half-Heusler ZnLiAs (No. 216) was studied in DFT (LDA), where its calculated band-gap energy equals 0.76 eV. Experiment gives it a band gap of 1.5 eV (direct). AlYN₂ (No. 156) (biaxial ε∥ = -1%, (0001) plane) was studied in DFT (PBEsol), where its vL (polycrystal) equals 6.787 km s⁻¹, its isotropic aggregate VS equals 3.089 km s⁻¹ and its Debye temperature (elastic) equals 430.5 K.